Simulation summary

| Compound | Space group | System | Functional | Result |
|---|---|---|---|---|
| Ti₃Mo (1 1 0) surface | Imma | 6.8 Å film | DFT-PBEsol | mean NN distance 2.606 Å; slab thickness between the outermost nuclei 4.657 Å; closest atom–atom distance 2.568 Å |
| MnCoPtNi6 | Cm | - | PET-OMat-S (machine-learned potential) | bulk elastic modulus 150 GPa |